According to PET-MAD-S 1.6 (machine-learned potential), a Nb-on-vanadium substitution (Nb_V) in zircon-type scandium orthovanadate (1 in every 6 substituted) has a ΔE_sub of -0.22 eV. According to vdW-DF-cx, MgAu2Ga (space group P6_3/mmc) (remark: doubtful: it includes the strain energy of another functional's geometry) has a ΔEf of -0.40 eV per atom. According to r2SCAN, a neutral O vacancy (next to 1 V) in VRuMo2O10 (space group P4) (28-atom cell) (remark: doubtful) has a degree of spin polarisation around EF of 45.48 % and a net magnetic moment of the simulation cell (spin only) of 3.962 μB. At the SOGGA level, Cu substituting for Pd (site 1 of 3) in Ca6Pd5 (space group C2/m) (1 in 15) shows a density of states N(E) averaged over approximately EF ± 0.4 eV of 0.401 states/eV per atom. According to HSE06, the (100) surface of AuAg2 (space group Immm) (film 8.5 angstroms in thickness) (remark: doubtful: it includes the strain energy of another functional's geometry) has a surface energy of 0.98 J/m^2. At the AK13 level, neutral Cu at an interstitial site (Cu_i) in Na6OTe2 (space group P-3m1) (27-site supercell) shows a net magnetic moment of the simulation cell (spin only) of 1 μB and a maximum atom-resolved spin moment of 0.279 μB. At the PBEsol level, the (101) surface of Fe4Rh5Cu (space group P4/mmm) (5.8 Å film) shows a magnetization M of 1.68 Bohr magnetons per atom. At the HSE06 level, a Cd-on-Ga substitution (Cd_Ga) in Ti4GaN2 (space group Cmcm) (1 in every 6 substituted) shows a ΔE_sub of 1.92 eV.